We ran ωB97X-D3(BJ) on gaseous Fe(NO)⁻ (triplet, anion of: nitrosyliron) and found that its Hirshfeld charge on the Fe atom is -0.56 e, its Hirshfeld charge on the nitrosyl ligand is -0.44 e, its Hirshfeld spin population on the Fe atom is 3.54 and its Hirshfeld spin population on the nitrosyl ligand is -1.54.

When V_La-mediated Ga_La diffusion in A-lanthanum oxide (path: the lowest for long-range travel within one plane, charge -3) is calculated with r²SCAN (remark: a rival form or path lies close; not checked against measurements), the lowest principal value of the saddle's elastic dipole less the ground state's orientation average (positive if it expands the crystal) is -3.9 eV, the middle principal value of the saddle's elastic dipole less the ground state's orientation average (positive if it expands the crystal) is 2.5 eV and the highest principal value of the saddle's elastic dipole less the ground state's orientation average (positive if it expands the crystal) is 10.7 eV.

When an adatom of S on free-standing monolayer 2H-MoSe2 is calculated with rev-vdW-DF2 (remark: not checked against measurements), the binding energy of the free neutral atom to the sheet (positive if bound) is 1.87 eV.

When a Cd_Ge center in diamond-cubic germanium is calculated with r²SCAN (remark: this charge state isn't settled), the distance from the Cd atom to its nearest neighbour, Ge (charge 0) is 2.49 Å and the displacement of the Cd atom from the lattice site (charge 0) is 0.02 Å.